First-principles data

Compound & Space group & Case & Method & Remark & Result \\
\hline
RuSi (ruthenium monosilicide) & Pm-3m & under a constant hydrostatic pressure of 8 GPa, in tension along [100], other stresses relaxed, stress and strain counted from the hydrostatic state & DFT-r2SCAN & past the first instability in r2SCAN & transverse strain ε_⊥ orthogonal to [010] and the load under an applied tensile strain of 10% -2.5 %; transverse strain ε_⊥ orthogonal to [010] and the load under an applied tensile strain of 10.9% -2.8 %; transverse strain ε_⊥ orthogonal to [010] and the load under an applied tensile strain of 12.5% -3.4 %; transverse strain ε_⊥ orthogonal to [010] and the load under an applied tensile strain of 15% -4.4 % \\
TiAl & P4/mmm & L10 structure, in tension along [100], other stresses relaxed & DFT-r2SCAN & run without spin, though a magnetic state lies lower at the highest stress; past the first instability in r2SCAN & transverse strain ε_[010] under an applied tensile strain of 15% 0.0 %; transverse strain ε_[010] under an applied tensile strain of 17.5% 2.1 % \\
ZnS (zinc(II) sulfide) & P6_3mc & wurtzite structure, in tension along [0001], other stresses relaxed & DFT-r2SCAN & - & transverse strain ε_[2-1-10] under an applied tensile strain of 13.3% -1.9 %; transverse strain ε_[2-1-10] under an applied tensile strain of 15% -1.7 % \\
MoS2 & P63/mmc & 2H polytype, in tension along [10-10], other stresses relaxed & r²SCAN+rVV10 & - & transverse strain ε_⊥ orthogonal to [-12-10] and the load under an applied tensile strain of 30% -4.1 % \\
NbN (niobium(III) nitride) & Fm-3m & under a constant hydrostatic pressure of 4 GPa, in tension along [111], other stresses relaxed, stress and strain counted from the hydrostatic state & DFT-r2SCAN & in r2SCAN the structure is unstable, or nearly so, even before it's strained & transverse strain ε_⊥ orthogonal to [1-10] and the load under an applied tensile strain of 15% -5.4 %; transverse strain ε_⊥ orthogonal to [1-10] and the load under an applied tensile strain of 17.5% -6.1 %; transverse strain ε_⊥ orthogonal to [1-10] and the load under an applied tensile strain of 20% -6.6 %; transverse strain ε_⊥ orthogonal to [1-10] and the load under an applied tensile strain of 22.5% -7.0 %; transverse strain ε_⊥ orthogonal to [1-10] and the load under an applied tensile strain of 25% -7.4 %; transverse strain ε_⊥ orthogonal to [1-10] and the load under an applied tensile strain of 27.5% -7.7 % \\
TaAl3 (tantalum trialuminide) & I4/mmm & D022 structure, in compression along [110], other stresses relaxed & DFT-r2SCAN & past the first instability in r2SCAN & ε_trans along [001] at ε_axial = −14% 2.5 %; ε_trans along [001] at ε_axial = −16% 2.8 %; ε_trans along [001] at ε_axial = −18% 3.2 %; ε_trans along [001] at ε_axial = −20% 3.5 %; ε_trans along [001] at ε_axial = −22% 3.8 %; ε_trans along [001] at ε_axial = −24% 4.1 % \\
Mo (molybdenum) & Im-3m & ordered alloy with Y on 1 of 16 Mo sites, neutral Mo15Y cell of symmetry Pm-3m, in tension along [100], other stresses relaxed & DFT-r2SCAN & - & transverse strain ε_⊥ orthogonal to [010] and the load under an applied tensile strain of 15% -4.1 %; transverse strain ε_⊥ orthogonal to [010] and the load under an applied tensile strain of 17.5% -4.9 % \\
PtSi (platinum monosilicide) & Pnma & MnP-type structure, axes b < a < c, in tension along [100], other stresses relaxed & DFT-r2SCAN & in r2SCAN the structure is unstable, or nearly so, even before it's strained & transverse strain ε_[010] under an applied tensile strain of 1% -0.4 %; transverse strain ε_[010] under an applied tensile strain of 2.5% -1.0 %; transverse strain ε_[010] under an applied tensile strain of 5% -2.0 %; transverse strain ε_[010] under an applied tensile strain of 7.5% -3.1 %; transverse strain ε_[010] under an applied tensile strain of 10% -4.0 %; transverse strain ε_[010] under an applied tensile strain of 11.5% -4.5 % \\
RuO2 (ruthenium oxide) & P4_2/mnm & rutile-type structure, in tension along [100], other stresses relaxed & DFT-r2SCAN & run without spin, though a magnetic state lies lower at the highest stress & transverse strain ε_⊥ orthogonal to [010] and the load under an applied tensile strain of 1% -0.1 %; transverse strain ε_⊥ orthogonal to [010] and the load under an applied tensile strain of 2.5% -0.2 %; transverse strain ε_⊥ orthogonal to [010] and the load under an applied tensile strain of 5% -0.4 %; transverse strain ε_⊥ orthogonal to [010] and the load under an applied tensile strain of 7.5% -0.6 %; transverse strain ε_⊥ orthogonal to [010] and the load under an applied tensile strain of 10% -0.8 %; transverse strain ε_⊥ orthogonal to [010] and the load under an applied tensile strain of 12.5% -1.0 % \\
BP & F-43m & in tension along [100], other stresses relaxed & DFT-r2SCAN & - & transverse strain ε_[010] under an applied tensile strain of 15% -1.3 %; transverse strain ε_[010] under an applied tensile strain of 17.5% -1.2 %; transverse strain ε_[010] under an applied tensile strain of 20% -1.2 %; transverse strain ε_[010] under an applied tensile strain of 22.5% -1.0 %; transverse strain ε_[010] under an applied tensile strain of 25% -0.8 %; transverse strain ε_[010] under an applied tensile strain of 27.5% -0.6 % \\
SiC & F-43m & in compression along [110], other stresses relaxed & DFT-r2SCAN & past the first instability in r2SCAN & ε_trans along [001] at ε_axial = −14% 4.3 %; ε_trans along [001] at ε_axial = −16% 5.0 %; ε_trans along [001] at ε_axial = −18% 5.4 %; ε_trans along [001] at ε_axial = −20% 5.9 %; ε_trans along [001] at ε_axial = −20.8% 6.1 %; ε_trans along [001] at ε_axial = −22% 6.2 % \\
TiN (titanium(III) nitride) & Fm-3m & ordered alloy with Ta on 1 of 8 Ti sites, neutral Ti7TaN8 cell of symmetry Fm-3m, in tension along [100], other stresses relaxed & DFT-r2SCAN & - & transverse strain ε_⊥ orthogonal to [010] and the load under an applied tensile strain of 1% -0.2 %; transverse strain ε_⊥ orthogonal to [010] and the load under an applied tensile strain of 2.5% -0.4 %; transverse strain ε_⊥ orthogonal to [010] and the load under an applied tensile strain of 5% -0.8 %; transverse strain ε_⊥ orthogonal to [010] and the load under an applied tensile strain of 7.5% -1.1 %; transverse strain ε_⊥ orthogonal to [010] and the load under an applied tensile strain of 10% -1.5 %; transverse strain ε_⊥ orthogonal to [010] and the load under an applied tensile strain of 12.5% -1.8 % \\
CoAl & Pm-3m & in compression along [100], other stresses relaxed & DFT-r2SCAN & run without spin, though a magnetic state lies lower at the highest stress & strain perpendicular to both the compression axis and [010] at 0.8% axial shortening 0.2 %; strain perpendicular to both the compression axis and [010] at 2% axial shortening 0.5 %; strain perpendicular to both the compression axis and [010] at 4% axial shortening 1.1 %; strain perpendicular to both the compression axis and [010] at 6% axial shortening 1.6 % \\
InP (indium monophosphide) & F-43m & ordered alloy with B on 1 of 8 In sites, neutral In7BP8 cell of symmetry F-43m, in tension along [111], other stresses relaxed & DFT-r2SCAN & - & transverse strain ε_⊥ orthogonal to [1-10] and the load under an applied tensile strain of 1% -0.2 %; transverse strain ε_⊥ orthogonal to [1-10] and the load under an applied tensile strain of 2.5% -0.5 %; transverse strain ε_⊥ orthogonal to [1-10] and the load under an applied tensile strain of 3.8% -0.8 %; transverse strain ε_⊥ orthogonal to [1-10] and the load under an applied tensile strain of 4.4% -0.9 %; transverse strain ε_⊥ orthogonal to [1-10] and the load under an applied tensile strain of 5% -1.0 % \\
SrF2 & Fm-3m & fluorite-type structure, in tension along [100], other stresses relaxed & DFT-r2SCAN & past the first instability in r2SCAN & transverse strain ε_⊥ orthogonal to [010] and the load under an applied tensile strain of 32.5% -4.0 %; transverse strain ε_⊥ orthogonal to [010] and the load under an applied tensile strain of 35% -3.8 %; transverse strain ε_⊥ orthogonal to [010] and the load under an applied tensile strain of 37.5% -3.4 %; transverse strain ε_⊥ orthogonal to [010] and the load under an applied tensile strain of 40% -3.0 %; transverse strain ε_⊥ orthogonal to [010] and the load under an applied tensile strain of 42.5% -2.6 %; transverse strain ε_⊥ orthogonal to [010] and the load under an applied tensile strain of 45% -2.2 % \\
Ru & P63/mmc & ordered alloy with Re on 1 of 16 Ru sites, neutral Ru15Re cell of symmetry P-6m2, in tension along [0001], other stresses relaxed & DFT-r2SCAN & - & transverse strain ε_⊥ orthogonal to [2-1-10] and the load under an applied tensile strain of 10.5% -1.8 %; transverse strain ε_⊥ orthogonal to [2-1-10] and the load under an applied tensile strain of 11.1% -1.8 %; transverse strain ε_⊥ orthogonal to [2-1-10] and the load under an applied tensile strain of 11.4% -1.9 %; transverse strain ε_⊥ orthogonal to [2-1-10] and the load under an applied tensile strain of 11.8% -2.0 %; transverse strain ε_⊥ orthogonal to [2-1-10] and the load under an applied tensile strain of 12.5% -2.1 %; transverse strain ε_⊥ orthogonal to [2-1-10] and the load under an applied tensile strain of 15% -2.6 % \\
GeTe & R3m & polar rhombohedral structure, in compression along [0001], other stresses relaxed & DFT-r2SCAN & - & strain perpendicular to both the compression axis and [2-1-10] at 0.8% axial shortening 0.1 %; strain perpendicular to both the compression axis and [2-1-10] at 2% axial shortening 0.3 %; strain perpendicular to both the compression axis and [2-1-10] at 4% axial shortening 0.7 %; strain perpendicular to both the compression axis and [2-1-10] at 6% axial shortening 1.1 % \\
GaN (gallium mononitride) & F-43m & in tension along [100], other stresses relaxed & DFT-r2SCAN & - & transverse strain ε_⊥ orthogonal to [010] and the load under an applied tensile strain of 15% -4.0 %; transverse strain ε_⊥ orthogonal to [010] and the load under an applied tensile strain of 17.5% -4.4 %; transverse strain ε_⊥ orthogonal to [010] and the load under an applied tensile strain of 20% -4.7 %; transverse strain ε_⊥ orthogonal to [010] and the load under an applied tensile strain of 22.5% -5.0 %; transverse strain ε_⊥ orthogonal to [010] and the load under an applied tensile strain of 25% -5.1 %; transverse strain ε_⊥ orthogonal to [010] and the load under an applied tensile strain of 27.5% -5.3 % \\
RhAl (rhodium aluminide) & Pm-3m & in tension along [100], other stresses relaxed & DFT-r2SCAN & past the first instability in r2SCAN & transverse strain ε_⊥ orthogonal to [010] and the load under an applied tensile strain of 27.5% -7.5 %; transverse strain ε_⊥ orthogonal to [010] and the load under an applied tensile strain of 30% -8.0 %; transverse strain ε_⊥ orthogonal to [010] and the load under an applied tensile strain of 32.5% -8.5 %; transverse strain ε_⊥ orthogonal to [010] and the load under an applied tensile strain of 35% -8.8 %; transverse strain ε_⊥ orthogonal to [010] and the load under an applied tensile strain of 37.5% -9.2 %; transverse strain ε_⊥ orthogonal to [010] and the load under an applied tensile strain of 40% -9.5 % \\
AlN & P63mc & wurtzite structure, in compression along [2-1-10], other stresses relaxed & DFT-r2SCAN & past the first instability in r2SCAN & strain perpendicular to both the compression axis and [0001] at 14% axial shortening 3.5 % \\
Co (cobalt metal) & P6_3/mmc & under a constant hydrostatic tension of 2 GPa, in tension along [0001], other stresses relaxed, stress and strain counted from the hydrostatic state & DFT-PBEsol & past the first instability in PBEsol & transverse strain ε_⊥ orthogonal to [2-1-10] and the load under an applied tensile strain of 12.5% -1.9 %; transverse strain ε_⊥ orthogonal to [2-1-10] and the load under an applied tensile strain of 15% -2.1 %; transverse strain ε_⊥ orthogonal to [2-1-10] and the load under an applied tensile strain of 17.5% -2.4 %; transverse strain ε_⊥ orthogonal to [2-1-10] and the load under an applied tensile strain of 20% -2.6 %; transverse strain ε_⊥ orthogonal to [2-1-10] and the load under an applied tensile strain of 22.5% -2.8 %; transverse strain ε_⊥ orthogonal to [2-1-10] and the load under an applied tensile strain of 25% -3.0 % \\
Ge (germanium) & Fd-3m & ordered alloy with Si on 1 of 16 Ge sites, neutral Ge15Si cell of symmetry R3m, in tension along [111], other stresses relaxed & DFT-r2SCAN & - & transverse strain ε_[1-10] under an applied tensile strain of 1% -0.2 %; transverse strain ε_[1-10] under an applied tensile strain of 2.5% -0.4 %; transverse strain ε_[1-10] under an applied tensile strain of 5% -0.6 %; transverse strain ε_[1-10] under an applied tensile strain of 7.5% -0.8 %; transverse strain ε_[1-10] under an applied tensile strain of 10% -1.0 %; transverse strain ε_[1-10] under an applied tensile strain of 12.5% -1.1 % \\
W (wolfram) & Im-3m & ordered alloy with Ni on 1 of 16 W sites, neutral W15Ni cell of symmetry Pm-3m, in tension along [100], other stresses relaxed & DFT-r2SCAN & - & transverse strain ε_⊥ orthogonal to [010] and the load under an applied tensile strain of 1% -0.3 %; transverse strain ε_⊥ orthogonal to [010] and the load under an applied tensile strain of 2.5% -0.7 %; transverse strain ε_⊥ orthogonal to [010] and the load under an applied tensile strain of 5% -1.5 %; transverse strain ε_⊥ orthogonal to [010] and the load under an applied tensile strain of 7.5% -2.2 %; transverse strain ε_⊥ orthogonal to [010] and the load under an applied tensile strain of 10% -3.0 %; transverse strain ε_⊥ orthogonal to [010] and the load under an applied tensile strain of 12.5% -3.9 % \\
AlAs (aluminium arsenide) & F-43m & under a constant hydrostatic pressure of 4 GPa, in tension along [100], other stresses relaxed, stress and strain counted from the hydrostatic state & DFT-r2SCAN & - & transverse strain ε_[010] under an applied tensile strain of 1% -0.3 %; transverse strain ε_[010] under an applied tensile strain of 2.5% -0.9 %; transverse strain ε_[010] under an applied tensile strain of 5% -1.7 %; transverse strain ε_[010] under an applied tensile strain of 7.5% -2.4 %; transverse strain ε_[010] under an applied tensile strain of 10% -3.1 %; transverse strain ε_[010] under an applied tensile strain of 12.5% -3.6 % \\